In5BN6 (#8) / GFN1-xTB (tight binding) / lowest optical-branch frequency at the BZ center (negative for an imaginary mode) 79.10 cm^-1
GaTe, sheet, +3% biaxial strain in its plane / GGA-PBEsol / lowest optical-branch frequency at the BZ center (negative for an imaginary mode) 43.12 cm^-1
wurtzite ZnS, ε_[11-20] = +2.4%, uniaxial / PET-OMAD-S (machine-learned potential) / lowest optical-branch frequency at the BZ center (negative for an imaginary mode) 70.53 cm^-1
BaCaF4 (#166), at the lattice parameters of SrCaF4 / GGA-PBEsol / lowest optical-branch frequency at the BZ center (negative for an imaginary mode) 98.81 cm^-1 / mean electronic dielectric constant ε∞ 2.495 / orientationally averaged refractive index in the long-wavelength limit 1.580 / ne − no 0.006
Ba2RuPbO6 (#123) / SevenNet-l3i5 (machine-learned potential) / lowest optical-branch frequency at the BZ center (negative for an imaginary mode) -98.30 cm^-1
CdHgZn2S4 (#8) / MACE-MPA-0 (machine-learned potential) / lowest optical-branch frequency at the BZ center (negative for an imaginary mode) 34.68 cm^-1
HfSSe (#156), under biaxial strain of +1.5% in the (0001) plane / vdW-DF / lowest optical-branch frequency at the BZ center (negative for an imaginary mode) 90.49 cm^-1
tetragonal perovskite BaTiO3, under biaxial strain of +2% in the (110) plane / GGA-PBE / lowest optical-branch frequency at the BZ center (negative for an imaginary mode) -168.1 cm^-1
tetragonal GeO2, under 12 GPa pressure / vdW-DF-cx (remark: doubtful: the differences between the cells may be largely numerical noise or rounding) / lowest optical-branch frequency at the BZ center (negative for an imaginary mode) -47.67 cm^-1
Ti2N2ClBr (#25), under biaxial strain of +1.5% in the (001) plane / DFT-LDA / lowest optical-branch frequency at the BZ center (negative for an imaginary mode) 81.87 cm^-1
pyrite-type CdS2 (#205), under uniaxial strain of +3% in the [111] direction, other dimensions fixed / GGA-PBEsol / lowest optical-branch frequency at the BZ center (negative for an imaginary mode) 50.40 cm^-1
In2CuSn (#164) / SevenNet-0 (machine-learned potential) (remark: doubtful: it relaxed to a cell whose proportions differ from the given one's by over 8%) / lowest optical-branch frequency at the BZ center (negative for an imaginary mode) 14.57 cm^-1
1T-TaS2 (P-3m1), +1% uniaxial strain along [1-100] / PBE+D3(BJ) / lowest optical-branch frequency at the BZ center (negative for an imaginary mode) 224.8 cm^-1
Ge3Si (P3m1), +3.6% shear strain between [1-100] and [0001] / GGA-PBEsol / lowest optical-branch frequency at the BZ center (negative for an imaginary mode) 57.43 cm^-1
Sn2STe (P4/mmm), at 1 GPa / MACE-MPA-0 (machine-learned potential) / lowest optical-branch frequency at the BZ center (negative for an imaginary mode) -114.6 cm^-1
SnZrO3 (#160) / SevenNet-l3i5 (machine-learned potential) / lowest optical-branch frequency at the BZ center (negative for an imaginary mode) 130.1 cm^-1
HfO2 (#137), ε_[001] = +2%, uniaxial / revTPSS / lowest optical-branch frequency at the BZ center (negative for an imaginary mode) 78.89 cm^-1
MoZrN2 (#123) / GGA-PBE / lowest optical-branch frequency at the BZ center (negative for an imaginary mode) -120.0 cm^-1
WGe2SiO8 (Cmm2) / GGA-PBEsol / lowest optical-branch frequency at the BZ center (negative for an imaginary mode) 167.1 cm^-1
CaSrZr2O6 (Cmmm) / rigid-ion Morse (force field) / lowest optical-branch frequency at the BZ center (negative for an imaginary mode) -45.34 cm^-1
Pb4Sn3Ge (P-43m) / MACE-MPA-0 (machine-learned potential) / lowest optical-branch frequency at the BZ center (negative for an imaginary mode) 21.72 cm^-1
Hf3ZrO8 (#38) / GGA-PBEsol / lowest optical-branch frequency at the BZ center (negative for an imaginary mode) 87.82 cm^-1 / mean electronic dielectric constant ε∞ 5.250 / orientationally averaged refractive index in the long-wavelength limit 2.291
Ti2SiN (R-3m) / PET-OMat-S (machine-learned potential) / lowest optical-branch frequency at the BZ center (negative for an imaginary mode) 155.1 cm^-1
Al4TeSeS2 (#156), under biaxial strain of +0.5% in the (0001) plane / SevenNet-l3i5+D3(BJ) (machine-learned potential) / lowest optical-branch frequency at the BZ center (negative for an imaginary mode) 21.13 cm^-1